Task: estimate the DFT-LDA result for the (010) facet of LiC₂HO₂ (P-1) (9.4 Å slab).
Answer: ionisation energy 6.59 eV

Q: What does MS0 give for the (010) facet of Cu₂HgSiS₃Se (Cm) (3.9 Å slab)?
A: The ionisation energy is 5.78 eV.

Q: What does r2SCAN meta-GGA give for the (010) facet of Hg₂Zn₃S₂Te₃ (Imm2) (4.2 Å slab)?
A: The ionisation energy is 4.88 eV.

Q: What does DFT (PBEsol) give for the (0001) facet of Ba₂NiF₆ (P-3m1) (9.0 Å slab)?
A: The ionisation energy is 3.98 eV.

Q: What does SG4 give for the (100) surface of BaInP (Pnma) (3.8 Å film)?
A: The ionisation energy is 3.02 eV.

Task: estimate the DFT (PBEsol) result for the (100) facet of ordered Hg₀.₇₅Zn₀.₂₅Se (I-42m) (6.0 Å slab).
Answer: ionisation energy 5.85 eV

Q: What does r2SCAN+D3(BJ) give for a sheet of PtSSe (R-3m) (2-layer slab)?
A: The ionisation energy is 6.40 eV.

Task: estimate the HISS result for the (11-20) facet of Li₄SrAs₂ (R-3m) (4.4 Å slab).
Answer: ionisation energy 3.42 eV